Computed values

Calculations on CdZn2S3 [No. 156] (-0.8% biaxial strain in the (0001) plane) with PBEsol yield a mean electron mass of 0.15 electron masses. Calculations on h-BN [P63/mmc] (+0.75% shear strain between [11-20] and [1-100]) with PBE yield a mean electron mass of 0.53 electron masses. Calculations on BaCaTi2O6 [No. 6] with LDA yield a mean electron mass of 0.63 electron masses. With r²SCAN, we obtain for Cs2PdF6 [No. 225] a mean electron mass of 3.27 electron masses. Calculations on MgCdZnTe3 [P3m1] (+0.5% biaxial strain in the (0001) plane) with PBEsol yield a mean electron mass of 0.09 electron masses. Calculations on RbAu3S2 [No. 12] with PBE yield a mean electron mass of 0.37 electron masses. Calculations on Li2CdZnP2 [No. 160] (-4.5% uniaxial strain along [1-100], other dimensions held) with PBE yield a mean electron mass of 0.12 electron masses. With optB88-vdW, we obtain for PbSnI4 [No. 166] (+1% biaxial strain in the (0001) plane) a mean electron mass of 0.37 electron masses. Calculations on rhombohedral perovskite lanthanum aluminate (at 3 GPa) with PBEsol yield a mean electron mass of 0.74 electron masses. With LDA, we obtain for HfSnS4 [P-3m1] a mean electron mass of 0.43 electron masses. With optB88-vdW, we obtain for a 2D slab of In2SeS (+0.5% biaxial strain in its plane) a mean electron mass of 0.21 electron masses. Calculations on BeHgZn2S4 [No. 156] with PBE yield a mean electron mass of 0.17 electron masses. With PBEsol, we obtain for SnWO5 [No. 31] (-3.6% uniaxial strain along [001], other dimensions held) a mean electron mass of 0.73 electron masses. Calculations on In2AlGaSb3As [No. 8] with r2SCAN+D3(BJ)-ATM yield a mean electron mass of 0.04 electron masses. Calculations on CaMgFeH6 [No. 216] with PBE yield a mean electron mass of 0.91 electron masses. Calculations on ScAlN2 [No. 166] (+1% uniaxial strain along [11-20]) with PBEsol (remark: doubtful) yield a mean electron mass of 0.35 electron masses. With PBEsol, we obtain for ScGa2AlO6 [P-6m2] a mean electron mass of 0.28 electron masses. With PBE, we obtain for Ca5ZnO6 [P-6m2] a mean electron mass of 0.50 electron masses. With rev-vdW-DF2, we obtain for SnGeSe2 [No. 26] (-0.5% biaxial strain in the (001) plane) (remark: doubtful) a mean electron mass of 0.22 electron masses. With PBEsol, we obtain for Al3GaSb2As2 [No. 35] (+3.6% biaxial strain in the (001) plane, other dimensions held) (remark: doubtful: the gap is so narrow that the bands may be inverted) a mean electron mass of 0.03 electron masses. Calculations on TaNbO5 [No. 6] (+1% uniaxial strain along [100]) with rev-vdW-DF2 yield a mean electron mass of 0.63 electron masses. Calculations on KLiTa2O6 [No. 155] with PBE yield a mean electron mass of 0.49 electron masses. With GFN1-xTB (tight binding), we obtain for a 2D slab of WMoS4 (+1.5% biaxial strain in its plane) a mean electron mass of 0.46 electron masses. Calculations on HfWO5 [No. 107] (at 6 GPa) with PBE yield a mean electron mass of 0.45 electron masses. With WC, we obtain for RbK5I6 [No. 12] a mean electron mass of 0.32 electron masses. Calculations on 6R-lead iodide [No. 166] with GLLB-SC yield a mean electron mass of 0.40 electron masses. Calculations on wittichenite (Cu3BiS3) (-3.6% biaxial strain in the (100) plane) with PBE yield a mean electron mass of 0.47 electron masses. Calculations on SnSi4C5 [No. 160] with PBE yield a mean electron mass of 0.39 electron masses. Calculations on sodium peroxide [No. 71] with PBEsol yield a mean electron mass of 0.76 electron masses. Calculations on Pb2HfTiSe6 [No. 25] with PBE (remark: doubtful: the gap is so narrow that the bands may be inverted) yield a mean electron mass of 0.79 electron masses. Calculations on K3Cl2Br [No. 164] (+1% biaxial strain in the (0001) plane) with SCAN yield a mean electron mass of 0.39 electron masses. Calculations on InBPSb [No. 160] with PBEsol yield a mean electron mass of 0.31 electron masses.